Calculated properties

| crystal | case | method | remark | reactive adsorption energy from the gas (negative if exothermic) [eV] |
|---|---|---|---|---|
| O<sub>3</sub> on clean Ru(10-10) | coverage 1.09 per nm², reacted: split into 3 × O (on Ru), 2 O-O bonds opened | vdW-DF2 | the same calculation in r2SCAN+rVV10 missed its lab check; other products may be lower | -9.69 |